Calculated properties

crystal; space group; theory; refractive index at 589 nm at 55° to the c axis; n(589 nm) at 31° from the a axis; refractive index at 589 nm at 36° to the c axis
C11H10N4O3; P-1; r2SCAN+rVV10 shifted to the HSE06 gap; 1.48; 1.93; 1.95